Calculated properties

hydroxylated monoclinic HfO2(-111), with 2.3 terminal OH and 2.3 bridging OH per nm², surface O atom (bonded to 3 Hf; 3.2 Å below the surface's top heavy atom; one of 3 alike); r²SCAN ΔSCF on r²SCAN+rVV10 geometries (remark: its lab check passed, but had no case like this); O 1s binding energy (referenced to the vacuum level, calibrated to one measured line) 535.19 eV; binding energy offset of the oxygen 1s photoemission peak from the substrate's own peak -0.01 eV; ΔBE_initial(O 1s) vs. substrate peak -0.11 eV; final-state contribution to the O 1s core-level shift relative to the substrate peak 0.10 eV
α-cristobalite SiO2(101) with 4.9 Q³ silanols/nm², surface O atom (bonded to Si, and to Hf of the adsorbate; 0.4 Å below the adsorbate-free surface's top heavy atom) beside the adsorbed product of the step O-Hf(NEtMe)2(OH)* + H2O → O-Hf(NEtMe)(OH)2* + HNEtMe (earlier: Hf(NEtMe)4 binds at O-H and loses NEtMe as HNEtMe, then H2O replaces the grafted group's NEtMe with OH, releasing HNEtMe), coverage 0.61 × 10¹⁴ cm⁻²; PBEsol ΔSCF on r²SCAN+rVV10 geometries (remark: its lab check passed, but had no case like this; the product may have lower forms); oxygen 1s ionisation energy referred to the adsorbate-free surface's vacuum level after calibration against a single measured line 536.96 eV; binding energy offset of the oxygen 1s photoemission peak from the substrate's own peak -0.98 eV
bare (0001) surface of α-Al2O3; PBEsol ΔSCF on r²SCAN+rVV10 geometries; vacuum-referenced O 1s XPS binding energy of the interior component at a depth of roughly 3 Å (calibrated to a single measured peak) 535.46 eV